{"compound": "trigonal Mg₂BaSb₂", "space_group": "P3̄m1, trigonal", "method": "r2SCAN+rVV10", "smallest eigenvalue of the κ_L tensor at room temperature (r2SCAN-BTE) [W/m·K]": 7.01, "wave-like tunneling fraction of the lattice thermal conductivity at room temperature from the Boltzmann transport equation with r2SCAN [%]": 1, "mean relative phonon linewidth at room temperature (BTE, r2SCAN) [%]": 0.8, "r2SCAN Boltzmann-transport lattice thermal conductivity anisotropy (highest/lowest direction) at room temperature": 1.10, "MFP below which phonons contribute 50% of κ_lat at room temperature (r²SCAN, BTE) [nm]": 48.8, "direction-averaged phonon thermal conductivity of the isotopically pure crystal at room temperature from the Boltzmann transport equation with r2SCAN [W/m·K]": 7.61}